Calculations on the reaction Ta-O + HF → Ta-F + H-O of one molecule with one Ta-O bond in amorphous Ta2O5 (at one 2.01 Å bond picked for a low transition state, with the attacked Ta bonded to 5 O, and the leaving O to 3 Ta at angles of 100° and 141° to the bond, in the product) with r2SCAN+rVV10 (remark: a learned potential made the glass; the attacked bond doesn't fully break) yield a separation between the Ta under attack and the departing O of 2.22 Å, a r(Ta_attacked–F_molecule) of 1.93 Å, a distance d(F–H) between the molecule's F and the H being transferred of 1.95 Å and a distance between the leaving O and the transferred H of 0.98 Å.